Calculations on AlBAsSb in R3m (at 1 GPa) with DFT-PBEsol yield a density of states within about 0.2 eV of the Fermi energy of 0.313 states/eV per atom. With LAK, we obtain for TiS in No. 194 (-1.5% uniaxial deformation along [11-20]) a density of states within about 0.2 eV of the Fermi energy of 0.572 states/eV per atom, an E_strained − E_unstrained of 1.398 meV per atom and a uniaxial tensile stress (negative in compression) of -2.180 GPa. Calculations on B1 ScN with DFT (LDA) yield a density of states within about 0.2 eV of the Fermi energy of 0.035 states/eV per atom, a G_VRH of 172.2 GPa, a Hill-averaged Young's modulus of 409.9 GPa, a C11 of 446.1 GPa, a C12 of 108.0 GPa and a C44 of 174.3 GPa. With DFT-PBEsol, we obtain for NiAs-type MnSb in P63/mmc a density of states within about 0.2 eV of the Fermi energy of 0.623 states/eV per atom, a spin polarization ratio near the Fermi energy of -8.80 % and a largest atomic spin magnetic moment of 3.129 μ_B. As measured, MnSb (P63/mmc) has an ordered moment of 3.3 μB (NiAs type, powder, for Mn, 293 K, magnetic form factor extrapolated to zero scattering vector, neutron diffraction). With DFT (LDA), we obtain for a two-dimensional structure of HfZrSn2Se8 (+1.5% in-plane biaxial strain) (remark: doubtful) a density of states within about 0.2 eV of the Fermi energy of 0.202 states/eV per atom. With SCAN, we obtain for CrMnAs2 in Pmc21 (remark: doubtful) a density of states within about 0.2 eV of the Fermi energy of 0.571 states/eV per atom and a spin polarization ratio near the Fermi energy of -29.95 %. Calculations on NbAl in P4/mmm with WC yield a density of states within about 0.2 eV of the Fermi energy of 0.554 states/eV per atom and an average Fermi velocity of 5.102 10⁵ m/s. Calculations on HfPt2Se6 in No. 164 with DFT (LDA) yield a density of states within about 0.2 eV of the Fermi energy of 0.144 states/eV per atom.